Simulation summary

AlGaSc$_{3}$N$_{5}$ (Cm) by HSE03 → computed energy gap 1.5 eV
HfAl$_{2}$BaO$_{6}$ (P4/mmm), under 5 GPa by r2SCAN → computed energy gap 2.6 eV